| Crystal | Symmetry | Theory | Remark | Result |
|---|---|---|---|---|
| barium yttrium gallium oxide BaYGa3O7 | Cmm2 | DFT-r2SCAN | - | nearest neighbours (Ga–O) 1.79 Å; nearest neighbours (Y–O) 2.22 Å; nearest neighbours (Ba–O) 2.65 Å |
| Sn3Se2Cl2 | C2/m | r2SCAN+rVV10 | - | band centre from the valence band top (filled shells, Cl 3p) -3.79 eV |
| K3V(O2)4 | I-42m | DFT-r2SCAN | - | electron effective mass 6.40 m_e |
| CuAl2Se3I | Cm | DFT-HSE06 | - | calculated band gap 2.39 eV |
| platinum indium germanide Pt2InGe | Pbcm | DFT-r2SCAN | - | resistivity times mean free path along worst axis 16.9 ×10⁻¹⁶ Ω m² |
| Ti2P | P-62m | DFT-r2SCAN | metallic, and in good metals electrons carry most of the heat | electronic thermal conductivity by Wiedemann Franz at 300 K 5.0 W/(m K); bulk over shear modulus 1.76; longitudinal sound speed 7.82 km/s; transverse sound speed 4.44 km/s; mean sound speed 4.94 km/s; Debye temperature 601 K; minimum lattice thermal conductivity 1.5 W/(m K) |
| PrFe2Si2 | I4/mmm | DFT-r2SCAN | - | interband ε2 (3 eV) 11; interband ε2 (5 eV) 8.4 |
| strontium platinum arsenide SrPtAs | P63/mmc | DFT-r2SCAN | - | resistivity times mean free path along worst axis 79.1 ×10⁻¹⁶ Ω m² |
| YOF | Pnma | r2SCAN with spin–orbit coupling | - | valence spin splitting 0.00 meV; valence spin splitting coefficient α 0.00 eV Å; conduction spin splitting 0.00 meV; conduction spin splitting coefficient α 0.00 eV Å |
| intermetallic Ca2CuGa3Al4 | P-4m2 | DFT-r2SCAN | - | shear modulus 38.0 GPa; Young's modulus 96.4 GPa; Poisson ratio 0.27; density 3.98 g/cm³; hydrostatic bulk modulus 68.8 GPa; universal anisotropy index 0.16 |
| intermetallic Hf2TaNi9 | P4/mmm | DFT-r2SCAN | - | states at the Fermi level per eV per atom of its element (Hf 5d) 0.44; states at the Fermi level per eV per atom of its element (Ta 5d) 2.37; states at the Fermi level per eV per atom of its element (Ni 3d) 0.52 |
| cesium barium neptunium fluoride Cs2BaNpF8 | I-4m2 | r2SCAN+U | - | energy above hull 25 meV/atom; density 5.40 g/cm³ |
| barium calcium zirconium oxide Ba4CaZr5O15 | Cmmm | DFT-HSE06 | - | calculated band gap with spin-orbit coupling 4.67 eV |
| intermetallic Sr2Ag2Al3 | C2/m | DFT-r2SCAN | - | width of hyperbolic range 0.00 eV; mean interband ε2 from 800 to 2500 nm 28 |
| cesium indium phosphide Cs2InP | Amm2 | r2SCAN+rVV10 | - | electron density of states mass 2.1 m_e; effective density of conduction states at 300 K 7.5e+19 per cm³; distance to the next conduction band 1.03 eV; hole mass 1.9 m_e; hole density of states mass 4.3 m_e; effective density of valence states at 300 K 2.2e+20 per cm³ |
| hafnium iodide HfI3 | P63/mcm | r2SCAN+rVV10 | metallic, and in good metals electrons carry most of the heat | electronic thermal conductivity by Wiedemann Franz at 300 K (PBEsol + spin-orbit coupling) 4.7 W/(m K); bulk over shear modulus 1.29; longitudinal sound speed 2.27 km/s; transverse sound speed 1.40 km/s; mean sound speed 1.54 km/s; Debye temperature 138 K; minimum lattice thermal conductivity 0.25 W/(m K) |